Calculated properties

r²SCAN-D4/SMD//B3LYP-D4 run on wet-chemical oxidation of the Si-Ge bond of the SiGe model cluster SiH2(OH)-GeH3 by AcOOH with HF in water, 3 extra explicit H2O, preassociated etchant at 1 mol/L, multistep oxidation (remark: this method missed its lab check) finished: Gibbs energy of the product complex relative to the separated reactants (25 °C) = -436.9 kJ/mol
RPBE//r²SCAN+rVV10 run on otherwise clean GaAs(001) with the β2(2×4) reconstruction, reaction AsH3(g) + CH3* → AsH2* + CH4(g) (exchange with a surface group; the molecule's H atom bonds to the surface group's C atom, and the rest of the molecule stays on the surface) at a surface Ga atom at the trench's edge, H on an adjacent As, 2.55 nm² surface cell (remark: not checked against measurements) finished: activation barrier (from the adsorbed state) = 1.24 eV, overall barrier (largest rise from any state to a later one, desorption included) = 1.28 eV
r²SCAN ΔSCF on r²SCAN+rVV10 geometries run on clean (100)-oriented TiN surface, C atom (in C2H6N; bonded to 3 H and N; C-N 1.46 Å; one of 3 alike) of the adsorbed product of the step Hf(NMe2)3* → Hf(NMe2)2* + NMe2* (earlier: Hf(NMe2)4 dissociates at its bond to NMe2), at a coverage of 0.86/nm² (remark: not checked against measurements; the program warned about the relaxation's electronic state; the product may have lower forms) finished: core-level C 1s binding-energy shift (relative to C bonded to 3 H and N in gaseous Hf(NMe2)4, a mean over 8 such atoms, after adding the adsorbate-free surface's work function) = -2.38 eV, initial-state part of the C 1s shift (relative to C bonded to 3 H and N in gaseous Hf(NMe2)4, a mean over 8 such atoms, after adding the adsorbate-free surface's work function) = -0.30 eV, final-state (screening) part of the C 1s shift (relative to C bonded to 3 H and N in gaseous Hf(NMe2)4, a mean over 8 such atoms, after adding the adsorbate-free surface's work function) = -2.08 eV
optB88-vdW//rev-vdW-DF2 run on reaction MoHCp(CO)3* → MoHCp(CO)2* + CO* on Mo(110) precovered with 9.1 NH per nm², surface cell area 1.75 nm² (remark: the same calculation in rev-vdW-DF2 missed its lab check on clean surfaces' barriers; the layer has a lower arrangement that the search missed) finished: energy of the transition state relative to the gas-phase reactant = -3.71 eV, energy of the transition state less that on the clean surface, both relative to the gas = 1.50 eV
HISS run on sulfur vacancy with added NH near the interface of amorphous Al2O3 on monolayer MoS2, 1.5 Å inside the MoS2 monolayer, measured from interface 1 (remark: one site in one model; the passivant doesn't stay bonded at the defect; the same calculation in HSE06 missed its lab check) finished: transition level above valence band of monolayer MoS2 (+2/+1) = 0.03 eV, transition level above valence band of monolayer MoS2 (+2/0) = 0.15 eV, transition level above valence band of monolayer MoS2 (+1/0) = 0.26 eV
r2SCAN run on Si vacancy with added 2 H near the interface of SiO2 on Si0.75Ge0.25(001) strained to Si, d_int = 3.5 Å (in Si0.75Ge0.25, from interface #1) (remark: one site in one model; a nearby site is lower; a lower state of another sort isn't counted; not checked against measurements) finished: binding energy (positive if bound) relative to 2 free H atoms (charge -2 before and after) = 5.83 eV, binding energy (positive if bound) relative to 2 free H atoms (Fermi level at the CBM of Si0.75Ge0.25) = 5.99 eV
HSE06 run on monoclinic ZrO2, H interstitial complexed with a substitutional Al impurity at the Zr site, charge +1, spin 1/2, about C1 symmetry, nucleus: O with 3 Zr at 2.05 to 2.17 Å, 2.67 Å from the atom with the most spin (remark: a lower, rearranged state exists) finished: isotropic ¹⁷O hyperfine coupling a = -9.33 MHz, axial ¹⁷O hyperfine coupling b (A∥ = a + 2b) = -10.5 MHz, quadrupole coupling eQVzz/h of ¹⁷O = -0.60 MHz, field-gradient asymmetry η = 0.86, net spin on the atom (in its Voronoi cell) = 0.060 electrons, net s spin on the atom (in its PAW sphere) = 0.002 electrons
HSE06 run on F-doped amorphous Ga-Zn-O (one F_O, Ga:Zn = 2:1), Ga–O bond distances of 1.85, 1.90 and 1.90 Å at this oxygen site before the defect is introduced (remark: a learned potential made the glass; not checked against measurements; one site in one model) finished: Fermi level, counted upwards from the conduction band minimum, at which the ion takes two electrons and parts into a neutral O vacancy and a distant ion (charge +1) = -0.10 eV
r²SCAN+rVV10//rev-vdW-DF2 run on reaction Al(dmap)(CH3)2* → Al(dmap)(CH3)* + CH3* on Al-terminated NiAl(100), dmap: 1-dimethylamino-2-propoxide (remark: this method puts whole depositions too far uphill) finished: reaction energy (each species adsorbed separately) = -0.33 eV
DD-r²SCAN run on rutile TiO2 in P4_2/mnm, substitutional Tc impurity at the Ti site, total magnetic moment 2 μB for q = +1 and 3 μB for q = 0 (remark: depends on the cell's size; such barriers missed their lab check, and real ones can be far lower) finished: Marcus capture barrier (electron capture at charge +1) = 0.37 eV
r²SCAN+rVV10 run on H-terminated Si(001)-(2×1) with rebonded SB steps, reaction SiH3(g) + H* → SiH4(g) (abstraction by a radical) at a surface Si atom that is rebonded to a step, 4.73 nm² surface cell (remark: not checked against measurements; the surface has already gained unpaired spins) finished: adsorption energy before reaction (negative if bound) = -0.66 eV
RPBE ΔSCF on r²SCAN+rVV10 geometries run on bare Ru(0001), Ta atom (bonded to 4 N, and to Ru of the surface) of intact adsorbed Ta(NtBu)(NEt2)3, coverage 0.63 per nm² (remark: not checked against measurements; less sure for a transition metal in a compound) finished: core-level Ta 4f7/2 binding-energy shift (relative to Ta bonded to 4 N in gaseous Ta(NtBu)(NEt2)3, after adding the adsorbate-free surface's work function) = -0.29 eV
LAK on r²SCAN geometries run on amorphous InGaZnO_x (In/Ga/Zn molar ratio 2/3/1), O atom (bonded to 2 In and 1 Ga; 2.62 Å from the defect) at interstitial H (charge -1; as H on metal; nearest metals In at 1.9 Å, In at 2.0 Å, Ga at 2.7 Å, In at 3.1 Å and Zn at 3.2 Å) (remark: such values missed their lab check; a learned potential made the glass; usually not the lowest form at this charge; includes a lasting rearrangement of the glass) finished: quadrupole coupling C_Q of ¹⁷O = 4.48 MHz
PBEsol ΔSCF on r²SCAN+rVV10 geometries run on clean Ti(0001) surface, O atom (in C2H5O; bonded to C, and to 3 Ti of the surface) of reacted EtOH (split into C2H5O (on Ti) and H (on Ti)), at a coverage of 0.84/nm² (remark: its lab check passed, but had no case like this; other products may be lower) finished: core-level O 1s binding energy (from the Fermi level, calibrated to one measured line) = 532.46 eV
PBEsol on HSE06 geometries run on baddeleyite-type HfO2, O monovacancy complexed with a substitutional S impurity at the O site, charge +1, spin 1/2, on the O site with 3 Hf at a mean 2.08 Å and the O site with 3 Hf at a mean 2.08 Å, about C1 symmetry, nucleus: Hf with 7 O at 2.04 to 2.24 Å, 3.89 Å from the atom with the most spin (remark: hardly checked against measurements for such a metal; the orbital term is left out, and may be large; the isotropic part lacks core polarization) finished: isotropic ¹⁷⁷Hf hyperfine coupling a = 14.2 MHz, axial ¹⁷⁷Hf hyperfine coupling b (A∥ = a + 2b) = -0.36 MHz
HSE06 run on wurtzite AlN in P6_3mc, substitutional Mg impurity at the Al site complexed with a substitutional Be impurity at the Al site, charge -1, spin 1/2, about Cs symmetry, nucleus: Al with 4 N at 1.87 to 1.90 Å, 1.9 Å from the atom with the most spin, mean of 2 alike (remark: the isotropic part lacks core polarization) finished: isotropic ²⁷Al hyperfine coupling a = -25.8 MHz, axial ²⁷Al hyperfine coupling b (A∥ = a + 2b) = 0.80 MHz
optB88-vdW on rev-vdW-DF2 geometries run on unfunctionalized GaN(10-10), ordered monolayer of the alcohol C8H18O (R-OH → RO* + H*, R = octyl, H* on a surface anion), molecules packed at 2.43 per nm², 2 to a cell (remark: this kind of calculation missed its lab check; such changes were mostly too negative) finished: change in work function on coating (the step in the vacuum level, with no band bending) = -0.28 eV
RPBE on rescaled r²SCAN geometries run on excess sulfur atom in a-Ti35Si22N43, mean over sampled cells, zero-point vibrations neglected (remark: not checked against measurements; a site's energy may be too low, if the glass itself settled; a most stable site has a host atom moved to another place, and a lower one may have been missed; the glass itself settled at a site, which makes this unsure; the glass itself settled at a saddle, which makes this unsure; for H in metallic glasses such barriers are mostly above the measured ones; a learned potential made the glass) finished: activation energy of diffusion = 3.21 eV
HSE06 ΔSCF run on amorphous Al2O3 film on amorphous In3GaZn2O8, O atom (bonded to 1 H at 0.97 Å, 1 Al at 2.08 Å, 1 Zn at 2.08 Å and 1 Ga at 2.12 Å; bonded to the added H; 0.6 Å into the amorphous In3GaZn2O8 from the interface) at Ti on In's site with added H (charge +2; 1.9 Å into the amorphous In3GaZn2O8 from the interface) in a stack (remark: atoms' shifts narrowly missed their lab check; one small model of the interface) finished: core-level O 1s binding-energy shift (relative to the same atom without the defect) = 2.39 eV
rev-vdW-DF2//r²SCAN+rVV10 run on β-Si3N4(10-10) with 4.5 NH2 per nm² and 4.5 NH per nm², after exchanging 0.8 NH2 per nm² for Br, reaction NH2(surface) + 1/2 Br2(g) → Br(surface) + 1/2 N2(g) + H2(g), 1.32 nm² surface cell (remark: not checked against measurements) finished: mean reaction energy (from zero up to this coverage) = 0.19 eV
binary-encounter-Bethe (BEB) theory on G0W0 levels//ωB97X-D3(BJ) run on gaseous Ti(OiPr)4, name: tetraisopropoxotitanium (TTIP) (remark: not checked against measurements) finished: total electron-impact ionization cross section at 70 eV = 46.3 Å², total electron-impact ionization cross section at 100 eV = 45.6 Å², total electron-impact ionization cross section at 200 eV = 36.8 Å², total electron-impact ionization cross section at 500 eV = 21.8 Å², total electron-impact ionization cross section at 1000 eV = 13.3 Å²
transition-state theory on rev-vdW-DF2//r²SCAN+rVV10 run on low-cristobalite SiO2(101) surface with 4.9 Cl per 100 Å², etch step (*O)3SiCl + H2O(g) → (*O)2SiCl(OH) + *OH (H2O breaking the Si-O back bond), 1.63 nm² surface cell (remark: r2SCAN+rVV10 missed its lab check on barriers) finished: log10 of the rate of crossing the barrier in s⁻¹ (from the gas at 1 Torr, per free site, 25 °C) = -15.1, log10 of the rate of crossing the barrier in s⁻¹ (from the gas at 1 Torr, per free site, 250 °C) = -7.7, log10 of the rate of crossing the barrier in s⁻¹ (from the gas at 1 Torr, per free site, 600 °C) = -3.7, log10 of the rate constant of crossing the barrier in s⁻¹ (from the adsorbed state, 25 °C) = -8.7, log10 of the rate constant of crossing the barrier in s⁻¹ (from the adsorbed state, 250 °C) = -0.3
PBEsol on rescaled r²SCAN geometries run on Ni3Al in Pm-3m, iodine trapped by the aluminum vacancy (remark: not checked against measurements; run without spin, though r2SCAN would give the crystal moments; the lowest interstitial has a host atom off its site, which may take a high barrier to reach; in the undisturbed crystal it would dissolve less, bind to vacancies much more strongly and perhaps move faster; the small cell strains the interstitial, raising its energy) finished: log10 of the vacancies per host atom needed to trap half of the I (100 °C) = -89.6, log10 of the vacancies per host atom needed to trap half of the I (400 °C) = -49.1, log10 of the vacancies per host atom needed to trap half of the I (800 °C) = -30.3
PBEsol on r²SCAN+rVV10 geometries run on 180° domain wall on (010) in polar orthorhombic (Pca21) Hf0.250Zr0.750O2, inverted tetragonal order, polar layers lined up across the wall, wall region of Pbca type, single disorder realization, 168 sites (remark: not checked against measurements) finished: wall energy = -21 mJ/m²